DFT results

TaNbSe8 [P422], (1 1 0) slab, 12.5 Å thick film by r²SCAN+D3(BJ)-ATM → workfunction 4.08 eV
CoNiSi2 [Pmc21], (0 1 0) slab, 5.8 Å thick film by DFT (PBE) → workfunction 4.31 eV
RuAl, (110) film, about 11 Å thick, with Si for the outermost Al by DFT (PBE) → workfunction 4.75 eV
rock-salt zirconium nitride, (0 0 1) slab, 9.1 Å thick film by DFT (PBEsol) → workfunction 2.17 eV [expt.: ZrN (Fm-3m): work function 3.9 eV]
Al2TeSe, Al-site Hg (Hg(Al)) (next to 1 Al and 3 Te) in a sheet, 1 in every 18 substituted by revPBE+D3 (remark: doubtful) → workfunction 4.97 eV
ullmannite-type PdSbS, (0 0 1) slab, 9.4 Å thick film by DFT (PBEsol) → workfunction 4.80 eV
PbGeCSi [R3m], (11-20) slab, 5.7 Å thick film by DFT (PBE) → workfunction 4.52 eV
VMn [Pm-3m], (110) surface, 6.1 Å film by DFT (PBEsol) (remark: doubtful) → workfunction 4.86 eV
HfTa2O6 [P-3m1], (10-10) slab, 12.6 Å thick film by DFT (PBE) → workfunction 3.13 eV
ZrSnSe4 [P2/m], 2D slab, 2-layer by PBE+D3(BJ) → workfunction 5.84 eV
Si3C2Ge [I-4m2], (1 0 0) slab, 9.8 Å thick film by PBE+D3(BJ) → workfunction 4.64 eV
TiVMnCo [P4mm], (1 1 0) slab, 6.2 Å thick film by DFT (PBE) → workfunction 4.45 eV
NaScPd2 [P4/mmm], (1 1 0) slab, 6.8 Å thick film by DFT (PBE) → workfunction 3.46 eV
BaMn2P2, (101)-oriented film, thickness of about 7 Å, with substitution of the outermost P by As by DFT (PBEsol) → workfunction 4.09 eV
Th2Ag, (101)-oriented film, ~9 Å thick by DFT (LDA) → workfunction 3.61 eV
B20 cobalt monosilicide [P213], (0 0 1) slab, 11.0 Å thick film by WC → workfunction 4.43 eV [expt.: CoSi (P213): work function 4.87 eV (polycrystal)]
strontium digermanide, (11-20)-oriented film, thickness of about 8 Å, with substitution of the outermost Sr by Ca by DFT (PBEsol) → workfunction 4.05 eV
lanthanum trialuminide, (0001)-oriented film, ~9 Å thick by PBE+D3(BJ) → workfunction 3.25 eV
VNiF [R3m], (11-20) surface, 6.6 Å film by DFT (LDA) → workfunction 4.27 eV
CaPd2As2, (100)-oriented film, approximately 9 Å thick, indexed in the ordered unit cell, with Ge on the outermost As sites by DFT (LDA) → workfunction 4.36 eV
Zr2Ag [I4/mmm], (0 0 1) slab, 17.9 Å thick film by DFT (PBE) → workfunction 3.84 eV
lanthanum monoiodide [P63/mmc], (11-20) slab, 8.0 Å thick film by r²SCAN+rVV10 → workfunction 2.32 eV
Hf2TiC3 [I4/mmm], (110) surface, 4.5 Å film by DFT (r2SCAN) → workfunction 3.22 eV
TaN [P63/mmc], (10-10) surface, 7.7 Å film by r²SCAN+SOC → workfunction 3.98 eV [expt.: TaN (phase not stated): work function 4.3 eV (film, approximate, gate metal)]
WGeSi [C2/m], (001) surface, 12.1 Å film by DFT (PBE) → workfunction 4.71 eV
MoP [P-6m2], (11-20) surface, 8.1 Å film by r²SCAN+SOC → workfunction 4.57 eV
ZrGeSi [Fdd2], (010) surface, 6.8 Å film by optB88-vdW → workfunction 3.51 eV
TiZrCN [P4/mmm], (110) surface, 4.5 Å film by DFT (LDA) → workfunction 3.21 eV
ThRhAl [P-62m], (10-10) slab, 18.4 Å thick film by DFT (PBEsol) → workfunction 3.02 eV
B2 LuAu [Pm-3m], (1 1 0) slab, 15.0 Å thick film by AM05 → workfunction 3.10 eV
Ag2CuAl2 [Immm], (001) surface, 20.4 Å film by revPBE+D3(BJ) → workfunction 4.08 eV
AuInSn [R-3m], (0001) slab, 22.9 Å thick film by PBE+D3(BJ) → workfunction 4.08 eV